Calculated properties

1. first transition state in the aqueous oxidation of the Ge-Te bond of GeH2(OH)-TeGeH3 (a cluster model of GeTe) by H2O2, 3 further explicit waters, etchant at 1 mol/L, multistep oxidation; at this point: Te-O forms, O-O breaks and H transfer: ωB97M-V/SMD//B3LYP-D4 (remark: probably too high, as this functional overestimates saddles with a long O-O bond) Ge-Te Wiberg bond order (bond to the leaving group) 0.96, intrinsic atomic orbital charge on the central Ge 0.76 e, intrinsic atomic orbital charge on the leaving Te 0.04 e